Calculated properties

Crystal, System, Functional, Remark, Result
clean (100) facet of Cu, "reaction Hf(NEtMe)4 → C12H31HfN4* + H* (by C-H scission; Hf(NEtMe)4 = tetrakis(ethylmethylamido)hafnium), 1.01 nm² supercell", r2SCAN+rVV10, crowded by its periodic images, C–H separation at the saddle point for the bond that breaks 1.84 Å; lower bound on the imaginary frequency of the transition state 538 cm-1
bare Ru(0001), "reaction EtI → C2H4* + I* + H* (in which further bonds part too; EtI = iodoethane), 1.01 nm² cell", r2SCAN+rVV10, a structure isn't fully relaxed; its electronic state is in doubt, C–H separation at the saddle point for the bond that breaks 1.17 Å; lower bound on the imaginary frequency of the transition state 108 cm-1; zero-point vibrational energy (ZPVE) correction to the transition-state energy vs separated reactants -0.13 eV
clean (110) facet of W, "reaction HfCp(NMe2)3 → C11H22HfN3* + H* (by C-H scission; HfCp(NMe2)3 = (cyclopentadienyl)tris(dimethylamido)hafnium), 1.13 nm² supercell", r2SCAN+rVV10, crowded by its periodic images, C–H separation at the saddle point for the bond that breaks 1.46 Å; lower bound on the imaginary frequency of the transition state 1125 cm-1; zero-point vibrational energy (ZPVE) correction to the transition-state energy vs separated reactants -0.10 eV
clean (110) facet of Mo, "reaction Mo(NtBu)2(NMe2)2 → C12H29MoN4* + H* (by C-H scission; Mo(NtBu)2(NMe2)2 = bis(tert-butylimido)bis(dimethylamido)molybdenum), 1.54 nm² supercell", r2SCAN+rVV10, -, C–H separation at the saddle point for the bond that breaks 1.56 Å; lower bound on the imaginary frequency of the transition state 1220 cm-1